Computed values

* delta-GaSe, sheet, 1 ML: PBE0@PBE ionization energy 6.7 eV; vs experimental value: GaSe (phase not stated): ionisation energy 5.4 eV
* Zn5S4Te (space group I-4m2): GGA-PBEsol electron effective mass m* 0.15 m₀
* PdIn2 (space group I4/mmm): r²SCAN DOS within ~0.2 eV of EF 0.232 states/eV per atom, ⟨vF⟩ 11.87 10⁵ m/s
* (010)-oriented Ta₂O₅ surface (space group Cmmm), 13.1-Å-thick slab: SCAN EA 4.6 eV; vs experimental value: Ta2O5 (phase not stated): electron affinity 3.3 eV
* HfTa₂ZrSi₄ (space group Pmm2), point defect v_Hf⁰, relative to the pure elements, supercell of 32 atoms: WC (remark: doubtful: it includes the strain energy of another functional's geometry) formation energy E_f 2.8 eV
* (010)-oriented ScInS₃ surface (space group Cm), 7.6-Å-thick slab: GGA-PBE surface energy γ 0.4 J/m²
* (001)-oriented gamma-LiAlO₂ surface, 7.9-Å-thick slab: PBEsol+D3 computed energy gap 3.7 eV
* PtNiGeSi (space group P2₁): PET-OMat-S (machine-learned potential) (remark: without LO-TO splitting) highest-frequency Γ mode without LO–TO splitting 356 cm-1
* KTl2Bi3S6 (space group C2/m): MACE-MPA-0 (machine-learned potential) polycrystalline shear wave velocity 1.769 km s⁻¹, Debye temperature from elastic constants 193.4 K
* RuFe₂Ni (space group P4/mmm): GGA-PBE formation energy 0.1 eV/atom
* (112̄0)-oriented CdSnSeTe surface (space group R3m), 8.5-Å-thick slab: GGA-PBEsol ionization energy 4.5 eV
* (101̄0)-oriented W₂Ta surface (space group P3̄m1), 15.8-Å-thick slab: GGA-PBE ⟨dNN⟩ 2.695 Å, separation of the film's two opposite outermost atomic planes 14.07 Å, minimum distance between any two atoms 2.549 Å